Simulation summary

r²SCAN+U run on MnNbMoO6 (space group P42nm) finished: closest Mo–O contact distance = 1.90 Å, closest Nb–O contact distance = 1.95 Å, closest Mn–O contact distance = 2.06 Å